Calculated properties

crystal; system; theory; remark; activation energy Ea (reference: reactants adsorbed separately) [eV]
elementary step *H2O + *O → 2 *OH over Ir(211); -; optB88-vdW//rev-vdW-DF2; the same calculation in rev-vdW-DF2 missed its lab check; 0.33
reaction Ru(C6H6)(tmm)* + O* → Ru(cyclo[CCHCHCHCHCH])(tmm)* + OH* on Ru(0001); tmm: trimethylenemethane; optB88-vdW//rev-vdW-DF2; the same calculation in rev-vdW-DF2 missed its lab check; 1.59